{"formula": "zinc blende GaAs", "sg": "F-43m, No. 216", "case": "Se(As)-V(Ga) complex, charge 0, spin 1, about Cs symmetry, nucleus: As with 4 Ga at 2.45 to 2.47 Å, 4.08 Å from the atom with the most spin, mean of 2 alike", "xc": "DD-PBE0 on HSE06 geometries", "remark": "the ground state is unsure", "⁷⁵As nuclear quadrupole coupling constant [MHz]": 13.4, "net unpaired spin inside the atomic Voronoi polyhedron [electrons]": 0.047}
{"formula": "alpha-Al2O3", "case": "Ir(Al) center, charge +2, spin 1, about C1 symmetry, nucleus: Al with 6 O at 1.79 to 2.12 Å, 2.89 Å from the atom with the most spin", "xc": "PBEsol on HSE06 geometries", "²⁷Al CQ [MHz]": -3.87, "net unpaired spin inside the atomic Voronoi polyhedron [electrons]": 0.005}
{"formula": "amorphous In-Ga oxide (In:Ga = 1:1)", "case": "In atom (bonded to 6 O; 3.16 Å from the defect) at interstitial H (charge -1; as a hydroxyl; nearest metals Ga at 2.3 Å, Ga at 2.5 Å, In at 2.5 Å, In at 3.2 Å and In at 3.2 Å)", "xc": "HSE06 on r²SCAN geometries", "remark": "such values missed their lab check, which had only other elements; a learned potential made the glass; metals trap two of the electrons, and in HSE06 such forms are almost never as stable as charge +1; includes a lasting rearrangement of the glass", "¹¹⁵In NMR quadrupolar coupling parameter C_Q [MHz]": -252}
{"formula": "amorphous Ga2O3", "case": "O atom (bonded to 3 Ga; 2.96 Å from the defect) at interstitial H (charge -1; as a hydroxyl; nearest metals Ga at 2.3 Å, Ga at 2.5 Å, Ga at 2.7 Å, Ga at 2.8 Å and Ga at 3.0 Å)", "xc": "r2SCAN meta-GGA", "remark": "such values missed their lab check; a learned potential made the glass; metals trap two of the electrons; includes a lasting rearrangement of the glass", "¹⁷O quadrupole coupling C_Q (eQV_zz/h) [MHz]": 5.50, "asymmetry ηQ of the quadrupole coupling tensor": 0.45}
{"formula": "monoclinic HfO2", "case": "F(O)-Ti(Hf) complex, 3-coordinate O site, mean O–Hf bond length 2.08 Å, spin-only moments 1 μB (charge 0) and 2 μB (charge -1)", "xc": "r2SCAN meta-GGA", "remark": "the host also self-traps holes; such values missed their lab check", "0 K emission peak width (FWHM) for capture of a VBM hole by the -1 charge state [eV]": 0.53}
{"formula": "zinc blende GaN with Ca on 8.33% of the cation sites and Sn on 8.33% of the cation sites", "case": "stress-free, one quasi-random Ga40Ca4Sn4N48 cell", "xc": "DFT (PBEsol)", "remark": "not checked against measurements", "unit-cell dimension a [Å]": 4.592}
{"formula": "the first intermediate in the aqueous cleavage of the Si-Ge bond of SiH2(OH)-GeH3 (a cluster model of SiGe) by OH⁻ with N(CH3)4⁺", "case": "3 further explicit waters, etchant at 1 mol/L, its parts already together, associative path; at this point: adduct", "xc": "B3LYP-D4/C-PCM", "Si–Ge distance to the leaving group [Å]": 2.649}
{"formula": "AlN(0001) with three NH2 and one NH3 per four surface Al atoms (one adsorbate on each)", "case": "band of the wag of NH2 bonded to Al (mixed with the torsion of NH2 bonded to Al; the 3rd highest in wavenumber of 4 such; 3 modes per cell), 1.0 nm² per periodic cell", "xc": "r²SCAN+rVV10", "remark": "the slab has an unscreened polarization field", "minimum harmonic wavenumber among the band's modes [cm-1]": 603, "highest harmonic frequency in the band [cm-1]": 630}
{"formula": "HfZrO4", "sg": "Pc", "case": "F on O's site next to F on O's site, polar orthorhombic phase, Hf and Zr in alternate (001) planes, charge -1, spin 1/2, on the O site with 1 Hf and 2 Zr at a mean 2.11 Å and the O site with 1 Hf and 2 Zr at a mean 2.11 Å, about C1 symmetry", "xc": "PBEsol on HSE06 geometries", "remark": "this charge is never the stable one", "total spin-up minus spin-down population of the F atoms [electrons]": 0.10, "total spin-up minus spin-down population of the Hf atoms [electrons]": 0.09, "total spin-up minus spin-down population of the O atoms [electrons]": 0.22, "total spin-up minus spin-down population of the Zr atoms [electrons]": 0.59}
{"formula": "MoSi2", "sg": "I4/mmm", "case": "free-standing 0.59 nm thick (101) film, 6 atomic layers, both faces Si-terminated and cut 0.99 Å above the next Mo layer, with 7.4 N atoms/nm² adsorbed in an ordered layer on the top face", "xc": "r2SCAN meta-GGA", "remark": "not checked against measurements; partly reconstructed from the ideal cut; magnetic here, unlike the bulk, perhaps spuriously", "adsorption energy per N atom relative to ½ N2 (negative = bound, no ZPE) [eV]": -0.70}
{"formula": "N on O's site near the interface of SiO2 on Si(001)", "case": "0.5 Å into the amorphous SiO2 from interface 2, at a site bonded to 2 Si", "xc": "HSE06 hybrid DFT", "remark": "one site in one model", "total spin magnetisation in charge state 0 [Bohr magnetons]": 1, "minimum bond length at the N atom (N–Si bond), charge state 0 [Å]": 1.616, "intrinsic atomic orbital (IAO) partial charge of N in charge state 0 [e]": -1.10, "largest atomic Hirshfeld spin population, on N, charge state 0 [Bohr magnetons]": 0.17}
{"formula": "hydroxylated MgO(111), with 13.1 bridging OH per nm²", "case": "intact adsorbed MoO2Cl2, coverage 1.09 per nm²", "xc": "r²SCAN on r²SCAN+rVV10 geometries", "remark": "a bond of the surface opens", "adsorbate-induced VL shift vs. the surface before adsorption [eV]": 2.67}
{"formula": "single Zn adatom on clean tetragonal W2N(001) (β-Mo2N structure)", "xc": "RPBE", "remark": "the same calculation in r2SCAN+rVV10 missed its lab check on metal adatoms; the surface is metastable, as it has a lower form", "adsorption energy relative to the free atom (negative = bound) [eV]": -1.073}
{"formula": "3-atom Ir nanocluster on the Ge(100)-(2×1) surface whose dimer atoms are each terminated by one H", "case": "energetically lowest form found, including reactive binding to the surface", "xc": "DFT (PBEsol)", "remark": "the same calculation in r2SCAN+rVV10 missed its lab check; it reacts with the surface, and a lower structure may well be missing", "Eb/n relative to isolated adatoms (positive = attractive) [eV]": 0.72, "energy per atom relative to the bulk metal [eV]": 1.00}
{"formula": "fully strained Si0.75Ge0.25 epilayer on (001)-oriented silicon", "case": "Si atom (bonded to 3 Si at 2.35 to 2.49 Å; 2.1 Å from the defect's centre; 7.5 Å into the Si0.75Ge0.25 from the other interface) at a Si vacancy (charge 0; 7.6 Å into the Si0.75Ge0.25 from the interface) in a stack", "xc": "r²SCAN ΔSCF on HSE06 geometries", "remark": "atoms' shifts narrowly missed their lab check; one small model of the interface; the frozen core made Si's shifts 12% too large in test molecules", "ΔEB(Si 2p) with respect to the mean EB inside the Si0.75Ge0.25 without the defect [eV]": -0.14}
{"formula": "acac ligand detachment from Rh(acac)3* to give Rh(acac)2* + acac* on Rh(111) with B preadsorbed at 23.5 × 10¹⁴ atoms/cm²", "case": "1.57 nm² cell, acac: acetylacetonate", "xc": "optB88-vdW//rev-vdW-DF2", "remark": "the same calculation in rev-vdW-DF2 missed its lab check on clean surfaces' barriers; the surface itself rearranges; the layer has a lower arrangement that the search missed; the search may have missed a lower arrangement of the layer; DFT didn't follow the whole path", "activation energy from the adsorbed reactant [eV]": 0.82}
{"formula": "Mo(110) (clean surface)", "case": "N atom (in C8H24N4Ta; bonded to 2 C and Ta, and to Mo of the surface; one of 3 alike) of the adsorbed product of the step Ta(NMe2)5 → Ta(NMe2)4* + NMe2*, adsorbed at an areal density of 0.89/nm²", "xc": "RPBE ΔSCF on r²SCAN+rVV10 geometries", "remark": "not checked against measurements; the product may have lower forms", "core-level N 1s binding-energy shift (relative to N bonded to 2 C and Ta in gaseous Ta(NMe2)5, a mean over 5 such atoms, after adding the adsorbate-free surface's work function) [eV]": 0.80}
{"formula": "unfunctionalized NiAl(110)", "case": "ordered monolayer of the carboxylic acid C3H6O2 (R-COOH → RCOO* + ½ H2, R = ethyl)", "xc": "BEEF-vdW on rev-vdW-DF2 geometries", "remark": "not checked against measurements; a small difference, which magnifies errors", "incremental reaction energy per added molecule (3.46 → 4.33 nm⁻², negative if exothermic) [eV]": -1.6}
{"formula": "amorphous In-Ga-Zn oxide (In:Ga:Zn = 5:1:3)", "case": "O atom (neighbours Zn at 2.02 Å (which has 4 O), In at 2.04 Å (4 O), Zn at 2.13 Å (4 O), In at 2.23 Å (6 O); 2.51 Å from the defect) at an O vacancy (charge +2; the missing O was bonded to 2 In and 2 Zn; nearest metals In at 2.1 Å, Zn at 2.2 Å, In at 2.6 Å, Zn at 2.8 Å and In at 3.4 Å)", "xc": "LAK on r²SCAN geometries", "remark": "such values missed their lab check; a learned potential made the glass", "¹⁷O quadrupole coupling C_Q (eQV_zz/h) [MHz]": 3.37, "asymmetry ηQ of the quadrupole coupling tensor": 0.39}
{"formula": "elementary step CH3CH2OH* ⟶ CH2CH2OH* + H* on an Ir(111) surface precovered with hexafluoroacetylacetonate at 1.9 nm⁻²", "case": "1.61 nm² cell, hfac: hexafluoroacetylacetonate", "xc": "r²SCAN+rVV10//rev-vdW-DF2", "remark": "not checked against measurements", "ΔEr (each adsorbed species calculated separately) [eV]": -0.16}
{"formula": "GaMe3 adsorbed on GaN(0001), with three F for every four top Ga atoms", "case": "coverage 0.95 per nm², reacted: split into GaC2H6 (on F and Ga) and CH3 (on Ga), 1 Ga-C bond opened", "xc": "r²SCAN+rVV10", "remark": "not checked against measurements; the slab has an unscreened polarization field; other products may be lower", "adsorption energy with surface reaction, referenced to the gas-phase molecule (exothermic negative) [eV]": -3.38}
{"formula": "RuAl", "sg": "Pm-3m", "case": "Y on Ru's site", "xc": "PBEsol on r²SCAN geometries", "remark": "not checked against measurements", "heat of solution of yttrium (references: bulk Y and bulk Ru) [eV]": 1.55}
{"formula": "α-cristobalite SiO2(101) with 4.9 single silanols per nm²", "case": "band of the O-H stretch of weakly hydrogen-bonded OH bonded to Si (the lower in wavenumber of 2 such; one mode per cell) at the reacting site before the step O-H* + Si(nPr)Cl3 → O-SiCl3* + C3H8, 1.6 nm² cell", "xc": "rev-vdW-DF2", "avg. bond length (stretching bonds) [Å]": 0.981}
{"formula": "aqueous reaction of water with the SiO2 model cluster SiF3-OSi(OH)3 that breaks the Si–O bond", "case": "2 additional explicit water molecules, pure water, associative mechanism", "xc": "DLPNO-CCSD(T)/CBS//B3LYP-D4 plus ωB97M-V/SMD solvation", "remark": "this method missed its lab check", "maximum Gibbs energy rise from the reactants or any minimum to a later transition state at 25 °C [kJ mol⁻¹]": 44.4, "per-bond log10 TST rate (rate in s⁻¹) in water alone at T = 25 °C": 5.0}